a single Mo adatom at a close-packed step of Au(100) / RPBE (remark: the same calculation in r2SCAN+rVV10 missed its lab check on barriers; the adatom is metastable, as it's lower once it enters or rearranges the surface) / step-edge diffusion barrier (hopping along the step's foot) 0.440 eV
threefold-coordinated Si atom with one dangling bond and three N neighbours, near the interface between Si3N4 and GaN(1-100), a-Si3N4 side of interface 1, d = 4.5 Å / TASK (remark: one site in one model; shallow levels aren't counted) / equilibrium charge state with E_F = E_VBM of GaN 1 e / lowest-energy charge state with the Fermi level at the GaN CBM -1 e
clean Si(111)-2x2, adatom model, reaction Ga(C2H5)3(g) → Ga(C2H5)2* + C2H5* (dissociative adsorption; Ga(C2H5)2 goes to the Si rest atom and C2H5 to the Si adatom) at an adatom and the nearest rest atom (bare Si and bare Si), 1.54 nm² surface cell / RPBE//r²SCAN+rVV10 (remark: not checked against measurements) / adsorption energy prior to reaction, negative for binding 0.03 eV / reaction energy relative to the separated reactants -1.62 eV
Ta atom inserted into amorphous Si3N4, q = +2, average of the lowest-energy sites of the cells / r2SCAN (remark: this method missed its lab check; a learned potential made the glass; the guest binds to a flaw of the glass in some cells) / NN distance around Ta 2.00 Å